Crystal & Symmetry & Theory & per-atom electron population of the occupied Ag(4d) states & Barycentre of the filled part of the Ag 4d band referenced to the valence band edge E_v [eV] & per-atom electron population of the occupied Ga(4s) states & Barycentre of the filled part of the Ga 4s band referenced to the valence band edge E_v [eV] & per-atom electron population of the occupied Ga(4p) states & Barycentre of the filled part of the Ga 4p band referenced to the valence band edge E_v [eV] \\
\hline
Ag2Ga2GeO6 & C2/m & r2SCAN meta-GGA & 9.8 & -2.85 & 0.5 & -6.70 & 0.7 & -4.73 \\